First-principles data

When Li₅Ir₄H in P6₃/mmc is calculated with r2SCAN+rVV10, the E_f is -0.25 eV atom⁻¹.